Simulation summary

With HSE06 hybrid DFT, we obtain for a nitrogen interstitial in bixbyite indium(III) oxide (+2 charge state, S = 1/2, symmetry close to C1) a net unpaired spin on all indium atoms combined of 0.02 electrons, a net unpaired spin on all nitrogen atoms combined of 0.65 electrons and a net unpaired spin on all oxygen atoms combined of 0.33 electrons.